Crystal & Case & Theory & Remark & Upper bound on log10(k∞/s⁻¹) at 200 °C & Upper bound on log10(k∞/s⁻¹) at 300 °C & Upper bound on log10(k∞/s⁻¹) at 400 °C \\
\hline
gas-phase reaction Sr(NEt2)2 → Sr(NEt2) + NEt2 & - & a collision-limit estimate on ωB97M(2)//PBE0-D3(BJ) & not checked against measurements & -9.7 & -4.7 & -1.2 \\
gas-phase reaction [ZnH(NEt2)]2 → 2 ZnH(NEt2) & - & a collision-limit estimate on PBE0-D3(BJ) & not checked against measurements & 5.4 & 7.7 & 9.4 \\
gas-phase reaction TiCl3(NMe2) → TiCl3 + NMe2 & - & a collision-limit estimate on ωB97M-V//PBE0-D3(BJ) & not checked against measurements; unsure, as CCSD(T) disagrees & -11.8 & -6.4 & -2.7 \\
gas-phase reaction Li(nacnac) → Li + nacnac & nacnac: N,N'-dimethyl-2,4-pentanediiminato & a collision-limit estimate on CCSD(T)//PBE0-D3(BJ) & not checked against measurements & -25.7 & -18.1 & -12.8 \\
gas-phase reaction ZnMeI → ZnMe + I & - & a collision-limit estimate on ωB97M(2)//PBE0-D3(BJ) & not checked against measurements & -21.3 & -14.7 & -10.1 \\
the gas-phase reaction GaMe2F → GaMeF + Me & - & a collision-limit estimate on PBE0-D3(BJ) & not checked against measurements & -15.5 & -9.6 & -5.5 \\
gas-phase reaction SiMe(NH2)3 → SiMe(NH2)2 + NH2 & - & a collision-limit estimate on PBE0-D3(BJ) & not checked against measurements & -29.9 & -21.3 & -15.3 \\
gas-phase reaction IrH(PF3)4 → Ir(PF3)4 + H & - & a collision-limit estimate on ωB97M-V//PBE0-D3(BJ) & not checked against measurements & -21.0 & -14.2 & -9.4 \\
gas-phase reaction BiBr3 → BiBr2 + Br & - & a collision-limit estimate on ωB97M(2)//PBE0-D3(BJ) & not checked against measurements & -9.9 & -5.2 & -1.9 \\
gas-phase reaction Al(NMe2)2(OH) → Al(NMe2)(OH) + NMe2 & - & a collision-limit estimate on ωB97M-V//PBE0-D3(BJ) & not checked against measurements & -23.0 & -15.6 & -10.4 \\
gas-phase reaction [InH2(SMe)]2 → 2 InH2(SMe) & - & a collision-limit estimate on CCSD(T)//PBE0-D3(BJ) & not checked against measurements & 1.6 & 4.7 & 6.8 \\
the gas-phase reaction PbCl3 → PbCl2 + Cl & - & a collision-limit estimate on r2SCAN-D4//PBE0-D3(BJ) & not checked against measurements & 2.2 & 4.7 & 6.4 \\
gas-phase reaction SnH3Br → SnH2Br + H & - & a collision-limit estimate on CCSD(T)//PBE0-D3(BJ) & not checked against measurements & -17.3 & -11.3 & -7.0 \\
the gas-phase reaction Cu(mmp)2 → Cu(mmp) + mmp & mmp: 1-methoxy-2-methyl-2-propoxo & a collision-limit estimate on PBE0-D3(BJ) & not checked against measurements & -14.2 & -7.9 & -3.6 \\
gas-phase reaction TeCl(OEt) → TeCl + OEt & - & a collision-limit estimate on PBE0-D3(BJ) & not checked against measurements; spin-orbit coupling is treated only roughly & -4.2 & -0.3 & 2.5 \\
gas-phase reaction ZrI(NMe2)3 → ZrI(NMe2)2 + NMe2 & - & a collision-limit estimate on CCSD(T)//PBE0-D3(BJ) & not checked against measurements & -22.6 & -15.1 & -9.9 \\